Ge: germanium with 1 B and 1 N added, and 3 Ge removed, in charge state −1, structure b357fc / PBEsol / energy from the start: 0.85 eV